DFT results

HSE06 gives Nb5Ag in Cmmm (+1.5% uniaxial strain along [100]) a D(E) averaged from about 0.2 eV below to about 0.2 eV above EF of 0.688 states/eV per atom, a strain energy of 1.858 meV atom⁻¹ and a σ (uniaxial, tension positive) of 2.494 GPa. PBEsol predicts that ZrZnCu in No. 187 (constrained to the ZrAuCu lattice) has a D(E) averaged from about 0.2 eV below to about 0.2 eV above EF of 0.609 states/eV per atom, an average band velocity magnitude at EF of 4.131 10⁵ m/s, an isotropically averaged Drude plasma energy of 4.519 eV, a Drude plasma frequency for light polarized in the basal plane of 2.845 eV, a c-axis unscreened plasma energy of 6.713 eV and a direction-averaged ρλ of 11.85 10⁻¹⁶ Ω m². PBEsol predicts that La3MnSb in No. 99 has a D(E) averaged from about 0.2 eV below to about 0.2 eV above EF of 0.659 states/eV per atom. HSE06 predicts that Sc2HfZnN in No. 123 (constrained to the Sc2TiZnN lattice) has a D(E) averaged from about 0.2 eV below to about 0.2 eV above EF of 0.276 states/eV per atom. WC predicts that Mg6AuAg in No. 139 has a D(E) averaged from about 0.2 eV below to about 0.2 eV above EF of 0.321 states/eV per atom. BEEF-vdW gives Ir2Al3 in I4/mmm a D(E) averaged from about 0.2 eV below to about 0.2 eV above EF of 0.565 states/eV per atom, an isotropically averaged Drude plasma energy of 4.514 eV, a Drude plasma frequency for light polarized in the basal plane of 5.327 eV, a c-axis unscreened plasma energy of 2.093 eV, a direction-averaged ρλ of 11.38 10⁻¹⁶ Ω m² and a basal-plane ρλ of 8.217 10⁻¹⁶ Ω m². r2SCAN gives ZnSb2 in No. 71 (constrained to the MgSb2 lattice) a D(E) averaged from about 0.2 eV below to about 0.2 eV above EF of 0.422 states/eV per atom. LDA predicts that CaScSe2 in No. 123 has a D(E) averaged from about 0.2 eV below to about 0.2 eV above EF of 0.384 states/eV per atom, an average band velocity magnitude at EF of 5.986 10⁵ m/s, a G_VRH of 47.33 GPa, a Young's modulus E in the Hill approximation of 117.3 GPa, a stiffness matrix element C11 of 132.4 GPa and a stiffness matrix element C12 of 73.78 GPa.